amorphous Si3N4 with 4.3 NH2 and 4.3 NH per nm², (cyclopentadienyl)tris(dimethylamido)hafnium adsorbed on a full inhibitor layer of trichloro(propyl)silane (bound by Si(nPr)Cl3 + H* → SiC3H7Cl2* + HCl; 2.6 per nm²), less one molecule per cell,, 1.16 nm² cell; r2SCAN+rVV10 (remark: one patch of a glass that a learned potential made; the slab has a lower form); minimum interatomic distance between C of the adsorbed molecule and H of the substrate surface: 2.49 angstrom; vertical position of the precursor's Hf atom relative to the topmost non-hydrogen atom of the unperturbed layer, positive above: 2.2 angstrom; net molecular charge in the adsorbed state (Bader partitioning): 0.00 e
amorphous InGaZnO4 of low density (4.75 g/cm³), O atom (bonded to 1 In, 1 Ga and 1 Zn at 1.86 to 2.20 Å), defect-free, quenched sample 8; HSE06 on r2SCAN geometries (remark: such values missed their lab check; a learned potential made the glass); ¹⁷O NMR quadrupolar coupling parameter C_Q: 4.67 MHz
ionizing collision of an electron with a free RhHCl molecule producing RhCl + H⁺ + 2e; B2GP-PLYP-D3(BJ)//ωB97X-D3(BJ) (remark: not checked against measurements); thermochemical threshold at 0 K: 16.03 eV
gaseous WOS⁺, doublet, cation of: oxosulfidotungsten; ωB97X-D3(BJ); zero-point energy: 0.126 eV